Calculated properties

monoclinic CrPd2Au6 in C2/m, (001)-oriented surface, film 12.1 angstroms in thickness | PBEsol (remark: not the ground state) | specific surface energy: 1.39 J/m^2
triclinic Ag3MnP2O8 in P-1, neutral interstitial O (O_i), 42-atom cell, chemical potentials of the pure elements | N12 (remark: doubtful: it includes the strain energy of another functional's geometry) | formation energy E_f: 1.93 eV
monoclinic Sc6N5 in C2/m, neutral missing N atom (v_N) (site 1 of 3), supercell size: 33 atoms | PBEsol | N(E) within ~0.4 eV of EF: 0.293 states/eV per atom
L10 VPt, (101)-oriented surface, film 19.8 angstroms in thickness | r²SCAN+D3(BJ)-ATM | N(E) within ~0.2 eV of EF: 0.805 states/eV per atom
orthorhombic ordered Sr0.5Ca1.5Ge in Pmc21 | N12 | volume per atom: 28.3 Å^3/atom
orthorhombic ordered Mg0.5Cd0.5S in Pmc21, (010)-oriented surface, film 21.1 angstroms in thickness | HISS | ionization potential: 7.38 eV
ScAg2Zn in Cmcm, (001) surface, 4.6 Å film | LDA | workfunction: 4.00 eV
BaSr2In3 in P4/mmm, (101) surface, 7.7 Å film | r²SCAN+SOC | workfunction: 2.94 eV
orthorhombic TiIrGe in Pnma, neutral H interstitial defect (H_i), supercell size: 24 atoms | r²SCAN | maximum host-atom displacement Δr_max: 0.067 Å
monoclinic Al2NP in Cm, (010)-oriented surface, film 8.7 angstroms in thickness | r²SCAN+D4 | ionization potential: 5.49 eV
monoclinic ScNb2O6 in P21/c | PBEsol | volume per atom: 11.7 Å^3/atom
orthorhombic Ti2Pd3 in Cmcm, (010)-oriented surface, film 9.4 angstroms in thickness | PBEsol | mean distance to the closest neighbouring atom: 2.586 Å | separation of the film's two opposite outermost atomic planes: 7.054 Å | smallest interatomic separation: 2.556 Å